α-GeTe (space group R3m), Mg on Ge's site
functional: DD-RSH-CAM
distance from the Mg atom to its nearest neighbour, Te (charge 0): 2.88 Å
displacement of the Mg atom from the lattice site (charge 0): 0.10 Å

SiHCl3 adsorbed on hydroxylated wurtzite ZnO(10-10), with 3.0 terminal OH, 3.0 bridging OH and 3.0 H2O per nm², coverage 0.75 per nm², intact
functional: HSE06-D3//r2SCAN+rVV10
remark: not checked against measurements; at best metastable, as a reacted form is lower in r2SCAN+rVV10; a bond of the surface opens
adsorption energy (negative if bound): -1.16 eV

adsorbed GeH4 on the hydroxylated (-111) surface of monoclinic HfO2, with 2.3 terminal and 2.3 bridging OH groups per nm², non-dissociative adsorption, θ = 0.76 nm⁻²
functional: r2SCAN+rVV10
net Bader charge on the adsorbate: 0.03 e
vacuum level shift on adsorption: -0.18 eV

diffusion of the Co self-interstitial along the Σ5 (310)[001] symmetric tilt grain boundary in fluorite CoSi2
functional: r²SCAN
remark: not checked against measurements
migration barrier (along [001]): 2.14 eV
migration barrier (along [1-30]): 2.14 eV
migration barrier in the easiest direction minus the bulk's: -0.56 eV
migration barrier in the easiest direction minus the bulk's, plus the segregation energy: -0.75 eV

regular C-C bond with added H near the interface of SiO2 on the polar faces of 4H-SiC (model 4), 4H-SiC(0001) Si-face/SiO2, interface no. 1, 1.1 Å on the semiconductor side
functional: HSE06
remark: one site in one model; the passivant doesn't stay bonded at the defect; not checked against measurements
passivation reaction energy (negative if exothermic) exchanging atoms with H2 molecules (Fermi level at mid-gap of 4H-SiC): 0.72 eV

alpha-aluminum(III) oxide (space group R-3c, rhombohedral), carbon-germanium pair (CAl–GeAl), charge +2, C3 symmetry, local vibrational mode: the 2nd highest of 2, mostly of atoms other than the defect's C
functional: RPBE at r2SCAN's lattice
remark: its lab check passed, but had no case like this
harmonic wavenumber: 1024 cm-1

SiGe (space group F-43m) doped with 3.7×10²⁰ cm⁻³ Ga occupying 1.56% of the Ge sublattice, ordered alloy, periodic dopants in charge state q = 0, undoped lattice parameters from r2SCAN, w/o SOC
functional: TASK on r2SCAN geometries
remark: the same calculation in HSE06 missed its lab check
optical effective mass of the holes: 0.277 m_e
unscreened plasma energy: 1.35 eV

OH neutral loss (FeO(OH)2⁻ → FeO(OH)⁻, gas phase)
functional: ωB97M-V//ωB97X-D3(BJ)
remark: not checked against measurements; unsure, as CCSD(T) disagrees; the double hybrid and the other functionals disagree
dissociation energy at 0 K: 3.44 eV

α-quartz SiO2 (space group P3221), Ce on Si's site
functional: DD-RSH-CAM
remark: a further charge may be stable; the carriers may be the host's own; a charge may not be stable; not checked against measurements
highest stable charge: 2 e

the reaction SiClF3* → SiF3* + Cl* on Si-terminated Mo3Si(110)
functional: r2SCAN+rVV10//rev-vdW-DF2
remark: the same calculation in rev-vdW-DF2 missed its lab check
activation barrier from the adsorbed reactant: 0.36 eV
energy of the transition state relative to the gas-phase reactant: 0.03 eV

InGaZnO4 in the amorphous phase, O atom (bonded to 2 In and 2 Zn; 3.53 Å from the defect) at an O vacancy (charge 0; the missing O was bonded to 2 In, 1 Ga and 1 Zn; nearest metals Ga at 1.4 Å, In at 2.0 Å, Zn at 2.5 Å, In at 2.7 Å and Zn at 3.2 Å)
functional: r²SCAN
remark: such values missed their lab check; a learned potential made the glass
quadrupole coupling C_Q of ¹⁷O: -3.29 MHz
field-gradient asymmetry η: 0.39

wurtzite GaN (space group P63mc), interstitial Ti, charge +3, spin 1/2, about Cs symmetry, nucleus: Ga with 4 N at 1.93 to 2.05 Å, 4.2 Å from the atom with the most spin, mean of 2 alike
functional: HSE06
remark: the isotropic part lacks core polarization
isotropic ⁶⁹Ga hyperfine coupling a: -4.96 MHz
axial ⁶⁹Ga hyperfine coupling b (A∥ = a + 2b): -0.45 MHz

the reaction CH3CH(CH)OH* → CH3C(CH)OH* + H* on Rh(111)
functional: rev-vdW-DF2
remark: this method missed its lab check
activation barrier from the adsorbed reactant: 0.46 eV

gas-phase dissociative ionization e⁻ + InMe2(NH2) → InMe(NH2)⁺ + CH3 + 2 e⁻
functional: CCSD(T)//ωB97X-D3(BJ)
remark: not checked against measurements
thermochemical threshold energy at 0 K: 9.00 eV

hexagonal 2H-WS2 (P63/mmc) with S sites 2.08% occupied by As (7.7×10²⁰ dopants/cm³), periodically doped bulk layered solid, neutral dopants, cell held at the pristine r2SCAN+rVV10 size and shape, no spin-orbit interaction
functional: TASK on r2SCAN+rVV10 geometries
remark: not checked against measurements
Fermi level below the valence band edge (undoped host with as many holes in jellium): 0.440 eV

germanium, mercury substitutional (HgGe), μ_tot(q = 0) = 2 μB, μ_tot(q = -1) = 1 μB
functional: r²SCAN
remark: the spin is unsure; less sure for a partly filled level; depends on the cell's size; a real capture probably passes through an excited state; the carrier changes its orbital on the way; from an extrapolated curve; such barriers missed their lab check, and real ones can be far lower
classical capture barrier from the configuration-coordinate curves (hole capture at charge -1): 0.10 eV

H⁻ production by DEA to gas-phase SiH2Br2 with SiHBr2 as the neutral fragment
functional: ωB97M-V//ωB97X-D3(BJ)
remark: not checked against measurements
thermochemical threshold energy at 0 K: 3.05 eV

GeMgNi (space group Pnma, orthorhombic)
functional: LAK
remark: not checked against measurements
ballistic conductance per area (across the (111) plane): 0.579 ×10¹⁵ S/m²
ballistic conductance per area (mean over all planes): 0.526 ×10¹⁵ S/m²

interstitial hydrogen in amorphous indium gallium zinc oxide (In:Ga:Zn = 1:3:2), q = -1, hydroxyl site: O coordinated by Zn (2.04 Å), In (2.19 Å), In (2.33 Å), next O 1.85 Å away from H
functional: r²SCAN
remark: a learned potential made the glass; this method's wavenumbers just missed their lab check
harmonic O-H stretch wavenumber: 3310 cm-1
O-H bond length: 0.986 Å
Bader charge of H: 0.62 e

Si0.5Ge0.5(100)-(2×1), with one H on each dimer atom, Sn atom (in C6H18N3Sn; bonded to 3 N, and to Ge of the surface) of reacted Sn(NMe2)4 (split into C6H18N3Sn (on Ge) and C2H6N (on Si)), coverage 0.82 per nm²
functional: HSE06 ΔSCF on r2SCAN+rVV10 geometries
remark: its lab check passed, but had no case like this; one random arrangement of the alloy; its calibration, in a metal, may not carry over; other products may be lower
core-level Sn 3d5/2 binding energy (from the vacuum level of the adsorbate-free surface, calibrated to one measured line): 490.39 eV

SiO2 on Si(001), model 2, Si dangling bond (backed by three Si, a centre of the Pb family) near the interface, in the silicon, 1.1 Å away from interface 1
functional: TASK
remark: one site in one model; the same calculation in HSE06 failed its lab check
effective correlation energy U (charge 0): 1.12 eV

a shorted capacitor of polar (Pca21) Hf0.5Zr0.5O2 (001) between Mo(110) electrodes, 8 cation planes thick, ordered alloy, bcc Mo strained to fit the film, abrupt single-domain model, polarization counted from cubic fluorite
functional: PBEsol on r2SCAN+rVV10 geometries
remark: not checked against measurements
out-of-plane electric field in the film (negative if it opposes the polarization): -1.2 MV/cm

gas-phase reaction Hf(CH3O)3Cp + Si(OH)2(OSiH3)2 → Hf(OSi(OH)(OSiH3)2)(CH3O)2Cp + CH3OH, second reactant: a molecular model of a geminal silanol; surface modeled: silica
functional: ωB97M-V//ωB97X-D3(BJ)
remark: not checked against measurements
reaction enthalpy at 298 K: -38.1 kJ/mol
Gibbs energy of reaction at 100 °C and 1 bar: -17.7 kJ/mol
Gibbs energy of reaction at 200 °C and 1 bar: -12.3 kJ/mol
Gibbs energy of reaction at 300 °C and 1 bar: -7.0 kJ/mol
Gibbs energy of reaction at 400 °C and 1 bar: -1.6 kJ/mol

carborundum (space group P63mc, hexagonal), Ti dopant on the Si sublattice at the C core of the 90° Shockley partial on the basal plane, 4H polytype, Burgers vector 1/3⟨1-100⟩, line along ⟨11-20⟩, glide plane (0001), core structure: glide set, with the single-period reconstruction, one defect per 12.3 Å of line
functional: r²SCAN
remark: this method missed its lab check in Si
binding energy to the dislocation (positive if they attract, Fermi level 0.51 eV above the valence band): 1.10 eV
binding energy to the dislocation (positive if they attract, Fermi level 2.07 eV above the valence band): 1.42 eV

the reaction NH3* + O* → NH2* + OH* on Mo(110) precovered with 10.7 O per nm², 1.12 nm² cell
functional: optB88-vdW//rev-vdW-DF2
remark: the same calculation in rev-vdW-DF2 missed its lab check on clean surfaces' barriers; the layer has a lower arrangement that the search missed; the layer rearranges into a higher form than its reference, and a lower one may exist
activation barrier from the separately adsorbed reactants: 1.30 eV
reverse activation barrier from the separately adsorbed products: 1.05 eV
energy of the transition state less that on the clean surface, both relative to the gas: 0.63 eV

amorphous Si28B6P4O75 (BPSG, 3 B : 2 P : 14 Si), reaction P=O + HF → P(F)-OH of one molecule with one P=O bond, at one 1.45 Å bond picked as typical, with the attacked P bonded to O at 1.45, O at 1.54, O at 1.57 and O at 1.60 Å, and the double bond's O to 1 P, in the product
functional: r2SCAN+rVV10
remark: the glass is a bond-switching model
distance from the attacked P to the double bond's O: 1.58 Å
distance from the attacked P to the molecule's F: 1.68 Å
distance from the molecule's F to the transferred H: 2.06 Å
distance from the double bond's O to the transferred H: 0.97 Å

α-aluminium trifluoride (space group R-3c, rhombohedral), cobalt at the aluminum position (CoAl)
functional: HSE06
remark: this method missed its lab check on levels
emission width at 300 K (electron capture at charge 0): 0.86 eV

La-doped polar orthorhombic HfO2 (Pca2₁) with La on 18.8% of cation sites and charge-compensating vacancies on 4.69% of O sites, unstressed, disorder represented by a single Hf26La6O61 quasirandom cell
functional: LDA
remark: not checked against measurements; the polar phase is strongly distorted
Hill bulk modulus: 202 GPa
Hill shear modulus: 87 GPa

cleavage of the Ir(CO)–NH3 bond in gas-phase Ir(CO)(NH3)
functional: CCSD(T)//ωB97X-D3(BJ)
remark: not checked against measurements
bond dissociation energy at 0 K: 1.78 eV

D022 tantalum trialuminide, single-crystalline D0_22 phase, (100) top surface, I ∥ [010], specularity parameter p = 0 at all surfaces
functional: r2SCAN + a Boltzmann size-effect model
remark: not checked against measurements; its bulk resistivity comes from a calculation that missed its lab check
square-wire resistivity at 295 K (5 nm wide): 143 μΩ cm
square-wire resistivity at 295 K (10 nm wide): 85.3 μΩ cm
square-wire resistivity at 295 K (20 nm wide): 55.1 μΩ cm

solid-to-gas transition of Rh4F20, crystal of discrete molecules packed in P21/c, 2 f.u. in the primitive cell
functional: PBE0-D4//rev-vdW-DF2
remark: the same calculation in rev-vdW-DF2 missed its lab check on differences between like compounds; a free molecule has an imaginary mode; a free molecule's electronic state is unsure
static sublimation energy (no vibrations): 105.7 kJ/mol
sublimation enthalpy at 298 K: 101.2 kJ/mol
D4 dispersion part of the static sublimation energy: 133.3 kJ/mol

the reaction Ru(C2H5)Cp(CO)2(g) + 2 CH3CH2OH(g) → Ru(s) + 2 CH3CHO(g) + 7/2 C2H4(g) + 2 CO(g)
functional: ωB97M(2) with measured sublimation enthalpies
remark: the same calculation in ωB97M-V missed its lab check
reaction enthalpy at 298 K: 3.78 eV